{"formula": "InGaS3", "sg": "R3c", "xc": "PBE+D3", "enthalpy of formation [eV atom⁻¹]": -0.66}